Simulation summary

Within RPBE//rev-vdW-DF2, CHCHC* on Co/Si-terminated CoSi(100) with Si* preadsorbed at 16.2 nm⁻² (simulation cell of 1.17 nm² in the surface plane) (remark: the same calculation in rev-vdW-DF2 missed its lab check on clean surfaces; the surface itself rearranges; the layer rearranges into a lower form than its reference; the layer is metastable) is found to have an energy of formation from CH4(g) and H2(g) of 3.76 eV and a weakening of adsorption relative to the clean surface (positive if weaker) of -0.94 eV.

An In atom (bonded to 6 O; 3.80 Å from the defect) at an O vacancy (charge +2; the missing O was bonded to 1 In, 2 Ga and 1 Zn; nearest metals Ga at 2.1 Å, In at 2.2 Å, Ga at 2.3 Å, Zn at 2.4 Å and Ga at 3.6 Å) in non-crystalline InGaZnO4 formed by cooling at 270 kelvin per picosecond was studied in LAK on r2SCAN geometries (remark: such values missed their lab check, which had only other elements; a learned potential made the glass), where its C_Q(¹¹⁵In) equals -254 MHz.

Within ωB97M-V//ωB97X-D3(BJ), gaseous BMe2Cl (name: chlorodimethylborane) is found to have a vertical ionisation energy (VIE) of 10.72 eV and an adiabatic ionization potential of 10.27 eV.

Within transition-state theory on HSE06-D3(BJ)//r2SCAN+rVV10, the reaction butanal → butanal* (bound by its C and its O) on amorphous MoO3 with 4.1 OH per nm² (a model of molybdenum's native oxide) (1.46 nm² cell, gas at 10 Pa) (remark: r2SCAN+rVV10 missed its lab check on sticking probabilities; a lower path may exist; one patch of a glass that a learned potential made; with estimated vibrations) is found to have a log10 of the surface reaction rate constant relative to the adsorbed state, k in s⁻¹, T = 250 °C of 0.8.

Within rev-vdW-DF2//r2SCAN+rVV10, AlMe2Cl adsorbed on fluorinated rutile TiO2(110), with 5.2 terminal F and 5.2 bridging F per nm² (adsorbed as the whole molecule, 0.87 per square nanometre) (remark: not checked against measurements; the gap nearly closes, so it's sensitive to the cell and method; depends on the slab's thickness; the surface is metastable, as it has a lower form; at best metastable, as a reacted form is lower in r2SCAN+rVV10) is found to have an E_ad with ½ E([AlMe2Cl]2) as the gas-phase reference of -0.41 eV.

Shear displacement of 1/6[11-2] across the (111) slip plane in SiC (silicon carbide) (F-43m) (glide-set plane, p-type with a carrier density of 10×10²⁰ cm^-3) was studied in PBEsol on r2SCAN geometries (remark: not checked against measurements), where its unstable stacking-fault energy, relaxed only along the normal equals 2441 mJ/m² and its generalised stacking fault energy at complete slip, with relaxation restricted to the normal direction equals -11.6 mJ/m².

Within PBEsol + Boltzmann transport with a constant relaxation time, Zr6CuBi2 (P-62m) (r2SCAN-relaxed structure) (remark: the same calculation in r2SCAN missed its lab check on Hall coefficients for a constant mean free path; so anisotropic that a polycrystal's value can lie far from the mean) is found to have a normal Hall coefficient at 295 K (low field along a, negative for n-type conduction) of 0.791 ×10⁻¹⁰ m³/C, an ordinary weak-field Hall coefficient at 295 K with the field along the c axis (negative for electron-like carriers) of 24.9 ×10⁻¹⁰ m³/C and an orientationally averaged weak-field ordinary Hall coefficient at 295 K of 8.83 ×10⁻¹⁰ m³/C.

A vacancy on the O sublattice in alpha-aluminum oxide (charge +1, spin 1/2, about C2 symmetry, nucleus: O with 4 Al at 1.84 to 1.98 Å, 1.84 Å from the atom with the most spin, mean of 2 alike) was studied in DD-PBE0 on HSE06 geometries, where its isotropic ¹⁷O hyperfine constant A_iso equals -11.3 MHz, its uniaxial hyperfine constant b of the oxygen-17 nucleus (A∥ = a + 2b) equals -2.64 MHz, its ¹⁷O C_Q equals 2.26 MHz and its N↑ − N↓ in the atom's Voronoi cell equals 0.018 electrons.

H2 adsorbed on N/Ti-terminated TiN(100) was studied in RPBE//rev-vdW-DF2 (remark: the same calculation in rev-vdW-DF2 missed its lab check), where its adsorption energy ΔE_ads (exothermic negative) equals 0.07 eV.

Within scalar-relativistic LDA, an isolated pair of neutral H and Ag atoms (lowest electronic state found, relative to the separate atoms) (remark: not checked against measurements) is found to have an interatomic potential at 1.2 Å of -1.070 eV and an interatomic potential at 1.3 Å of -2.093 eV.

Pca2₁ Hf0.5Zr0.5O2 ((001) film, 0% biaxial strain, Hf16Zr16O64 SQS cell, homogeneous polarization switching via the tetragonal phase) was studied in DFT-PBEsol (remark: the same calculation in r2SCAN+rVV10 missed its lab check; real films switch at far lower fields), where its E_c,int from the path's maximum slope, forward direction equals 14.1 MV/cm and its intrinsic coercive field from the maximum slope of the switching path, backward equals 14.0 MV/cm.

the dissociation of adsorbed CH2CH into adsorbed CH2C and H on Ni(111) was studied in harmonic transition-state theory on r2SCAN+rVV10//rev-vdW-DF2 (remark: the same calculation in rev-vdW-DF2 missed its lab check on barriers), where its log10 of the rate constant of the forward reaction in s⁻¹ at 200 °C equals 10.3, its log10 of the rate constant of the forward reaction in s⁻¹ at 300 °C equals 10.8, its log10 of the rate constant of the forward reaction in s⁻¹ at 400 °C equals 11.2 and its log10 k_b (s⁻¹ per site, unit coverages) at 300 °C equals 8.0.

Within DFT-HSE06, Mg on In's site in bixbyite In2O3 (Ia-3) (charge +1, spin 1, on the In site with 6 O at a mean 2.19 Å, about C1 symmetry, nucleus: Mg with 6 O at 2.06 to 2.20 Å, part of the defect, 2.2 Å from the atom with the most spin) (remark: a lower, rearranged state exists; the isotropic part lacks core polarization) is found to have a ²⁵Mg isotropic hyperfine coupling constant of 3.25 MHz and an anisotropic ²⁵Mg hyperfine coupling constant b (A∥ = a + 2b) of 0.10 MHz.

the gas-phase reaction Co(iPr-amd)2 + NH3 → Co(NH2)(iPr-amd) + HiPr-amd (iPr-amd: N,N'-diisopropylacetamidinato) was studied in PBE0-D3(BJ), where its transition-state imaginary wavenumber (magnitude) equals 1111 1/cm, its interatomic distance between nitrogen and hydrogen in the transition state, for the bond that breaks equals 1.311 Å, its interatomic distance between cobalt and nitrogen in the transition state, for the bond that breaks equals 2.977 Å, its d_TS(N-H), forming bond equals 1.270 Å and its d_TS(Co-N), forming bond equals 1.979 Å.

Within r2SCAN+rVV10, the reaction Zr-O + H2O → Zr-OH + H-O of one molecule with one Zr-O bond in non-crystalline ZrO2 (final state of the reaction at one typical site: 2.05 Å bond, attacked Zr with 6 O neighbors, leaving O with 3 Zr neighbors, angles to the bond 99° and 125°) (remark: a learned potential made the glass; other bonds change too; the attacked bond doesn't fully break) is found to have a Zr(attacked)–O(leaving) distance of 2.33 Å, a separation between the Zr under attack and the incoming molecule's O of 2.24 Å, a distance between the attacking molecule's oxygen and the transferring hydrogen of 4.35 Å and an interatomic distance between the departing O and the migrating H of 0.98 Å.

Within DFT-r2SCAN, CsTe2O6 (Fd-3m) (r2SCAN-relaxed structure) (remark: its Fermi surface is small, so slight doping could change this greatly) is found to have a mean Fermi velocity v_F of 6.25 ×10⁵ m/s.

Within harmonic transition-state theory on RPBE//rev-vdW-DF2, CHCHCHCHCCHCHCH* → CHCHCHCHC* + CHCHCH* on Al-terminated θ-CuAl2(001) (remark: the surface itself rearranges) is found to have a log10 of the rate constant of the forward reaction in s⁻¹ at 200 °C of -0.9, a log10 of the rate constant of the forward reaction in s⁻¹ at 300 °C of 1.5, a log10 of the rate constant of the forward reaction in s⁻¹ at 400 °C of 3.2 and a log10 k_b (s⁻¹ per site, unit coverages) at 300 °C of 0.3.

gaseous HfCl3(OSiH3) (name: trichloro(siloxo)hafnium) was studied in r2SCAN-D4//ωB97X-D3(BJ) (remark: not checked against measurements), where its vertical ionisation energy (VIE) equals 10.60 eV, its adiabatic ionization potential equals 10.60 eV, its EA_ad equals 0.86 eV and its anion vertical electron detachment energy (VEDE) equals 2.33 eV.

Within transition-state theory on optB88-vdW//r2SCAN+rVV10, Mo(C6H6)2 adsorbed on bare cobalt(0001) (lateral cell area: 0.84 nm²) (remark: not checked against measurements; a structure isn't fully relaxed; crowded by its periodic images; the adsorbed molecule has a nearly broken bond) is found to have an Arrhenius activation energy for molecular desorption (250 °C) of 2.08 eV, a base-10 logarithm of the rate constant for desorption of the intact molecule in s⁻¹ at 150 °C of -7.9, a base-10 logarithm of the rate constant for desorption of the intact molecule in s⁻¹ at 250 °C of -3.2, a base-10 logarithm of the rate constant for desorption of the intact molecule in s⁻¹ at 350 °C of 0.0 and a base-10 logarithm of the rate constant for desorption of the intact molecule in s⁻¹ at 450 °C of 2.3.

Within HSE06 ΔSCF on r2SCAN+rVV10 geometries, an O atom (bonded to H and C) of intact adsorbed acetic acid on bare Ge(100), with buckled dimers (p(2×2)) (coverage 0.78 per nm²) (remark: less sure, as electrons probably drifted into a level that the hole pulls down) is found to have an O 1s core ionization energy (relative to the vacuum level of the surface with no adsorbate, calibrated using one experimental peak) of 538.91 eV.

Within PBE0-D3(BJ)//ωB97X-D3(BJ), the gas-phase dissociation Nb(NtBu)H → NbH + NtBu (remark: not checked against measurements) is found to have a bond strength (BDE, 0 K) of 5.23 eV.

Within rev-vdW-DF2, C2H6 adsorbed on W(110), with half a layer of O in threefold hollows (2×1) (coverage 0.88 per nm², intact) (remark: not checked against measurements) is found to have an adsorbate binding energy E_b (more negative = stronger binding) of -0.26 eV.

Within B2GP-PLYP-D3(BJ)//ωB97X-D3(BJ), the electron-induced loss of a singly charged chlorine cation from gas-phase SiHClBr leaving neutral SiHBr and 2 free electrons (remark: not checked against measurements) is found to have a thermochemical onset at 0 K of 16.23 eV.

A silicon–nitrogen divacancy in beta-silicon nitride (charge +1, spin 1, on the N site with 3 Si at a mean 1.73 Å, about C1 symmetry, nucleus: N with 3 Si at 1.70 to 1.74 Å, 4.83 Å from the atom with the most spin, mean of 2 alike) was studied in DD-PBE0 on HSE06 geometries, where its ¹⁴N Fermi contact hyperfine constant equals 3.15 MHz, its ¹⁴N anisotropic hyperfine constant b (A∥ = a + 2b) equals 1.35 MHz, its ¹⁴N NQCC equals -2.23 MHz and its N↑ − N↓ in the atom's Voronoi cell equals 0.046 electrons.

DyAlO3 (perovskite) (Pnma (No. 62), unstressed, pseudo-cubic axes ordered a ≤ b ≤ c) was studied in r2SCAN+rVV10 (remark: not checked against measurements), where its avg. ∠M–X–M (X = anion linking MX₆ octahedra) equals 152.6 ° and its greatest deviation of any interaxial angle from 90° equals 1.5 °.

Within DFT-r2SCAN, a freestanding 4.05-nm-thick (110)-oriented thin film of NiAl (nickel monoaluminide) (Pm-3m) (20-atomic-layer film with current flowing along [1-10] at 300 K) (remark: not checked against measurements) is found to have a ballistic conductance per unit width G/W of 46.0 G₀/nm, a ballistic electrical conductance divided by cross-section area of 0.881 ×10¹⁵ S/m², a ratio of ballistic conductance per cross-sectional area to that of the bulk of 0.857 and a fraction of bulk conductivity at the same constant scattering time of 0.770.

Within ωB97X-D3(BJ), the homogeneous gas reaction in which MoO2I2 and AlCl3 swap ligands to yield MoO2ClI and AlCl2I is found to have a r(Mo–I) of the reacting bond in the first reactant of 2.57 Å, a Mayer bond order in reactant 1 of the Mo–I bond involved in the reaction of 1.12, a Mo Hirshfeld charge (first reactant) of 0.75 e, an Al–Cl bond length (reacting bond, second reactant) of 2.07 Å, an Al-Cl Mayer BO (reacting bond, reactant 2) of 1.27 and an Al Hirshfeld charge (reactant 2) of 0.54 e.

Within CCSD(T)//ωB97X-D3(BJ), gas-phase MgH(OH) fragmenting into Mg(OH) and atomic hydrogen (remark: not checked against measurements) is found to have a bond strength (BDE, 0 K) of 2.97 eV.

Within CCSD(T)//ωB97X-D3(BJ), the gas-phase dissociative electron attachment e⁻ + InMe2(nPr) → InMe(nPr) + CH3⁻ (remark: not checked against measurements) is found to have a thermochemical onset at 0 K of 2.66 eV.

Within r2SCAN-D4//PBE0-D3(BJ), the gas-phase reaction InH2(OSiMe3) → InH2 + OSiMe3 (remark: not checked against measurements) is found to have a bond dissociation enthalpy at 298 K of 381.1 kJ/mol.

Within DFT-HSE06, one added water molecule (whole or as two hydroxyls) in amorphous In-Ga oxide (In:Ga = 1:1) (at a site beside a void where it rests at charge 0 as two hydroxyls, with O bonded to In at 2.15 Å, Ga at 2.19 Å, In at 2.34 Å, and O bonded to In at 2.21 Å, In at 2.29 Å) (remark: a learned potential made the glass; not checked against measurements, and a related check on crystals missed; one site in one model) is found to have an energy of two hydroxyls relative to the intact molecule of -0.24 eV.

Within DFT-PBEsol, strontium-doped ZrO2 in the polar Pca2_1 phase, Sr on 3.12% of cation sites with compensating V_O on 1.56% of O sites (lattice-matched to the polar phase's (111) plane under +1% biaxial strain, own minimum-energy orientation, cation disorder from a single Zr31SrO63 SQS) (remark: not checked against measurements) is found to have a theoretical energy band gap (counting any defect levels) of 3.51 eV.